Simulation summary

compound; space group; system; functional; remark; highest stable charge state q_max [e]; lowest stable charge state q_min [e]
beta-Si3N4; P6_3/m, no. 176; defect pair of H at an interstitial site and C at the N position; HSE06; shallow levels aren't counted; 2; -2